First-principles data

uncovered W(110) vs. NH₂/NH-terminated amorphous Si₃N₄ (4.3 and 4.3 per nm² respectively), initial uptake of MoOF4 with no inhibitor, precursor pressure of 10 Pa by transition-state theory on rev-vdW-DF2//r²SCAN+rVV10 (no better than guessing on published processes) (remark: this method missed its lab check on sticking probabilities; first steps on ideal surfaces, not a film's selectivity; one patch of a glass that a learned potential made; the slab has a lower form; this approach missed its lab check on selectivity; uptake on W(110) may be too high) → log10[uptake rate on W(110) / uptake rate on Si₃N₄] at 250 °C 0.0, log10[uptake rate on W(110) / uptake rate on Si₃N₄] at 400 °C 0.1, log10[uptake rate on W(110) / uptake rate on Si₃N₄] at 550 °C 0.2